{"compound": "MnFePdGa", "space_group": "No. 216", "method": "MACE-MPA-0 (machine-learned potential)", "shear modulus (Hill average) [GPa]": 52.70, "Young's modulus (Hill average) [GPa]": 140.5, "elastic constant C11 [GPa]": 171.1, "elastic constant C12 [GPa]": 124.4, "elastic constant C44 [GPa]": 90.14, "Poisson's ratio (Hill average)": 0.333}
{"compound": "CrZrCN", "space_group": "No. 160", "method": "HSE06", "remark": "not the ground state", "bulk modulus [GPa]": 230}
{"compound": "ordered Zn0.5Cd0.5Se0.75Te0.25", "space_group": "No. 6", "method": "HISS", "calculated band gap [eV]": 1.45}
{"compound": "VMnIrNi", "space_group": "No. 47", "system": "+1% [100] uniaxial strain", "method": "r2SCAN", "remark": "doubtful", "lattice constant a [Å]": 3.639, "lattice constant b [Å]": 3.709, "lattice constant c [Å]": 3.796, "density [g/cm³]": 11.56, "mean distance to the nearest neighbour [Å]": 2.598, "shortest distance from Ir to its first shell of neighbours [Å]": 2.598}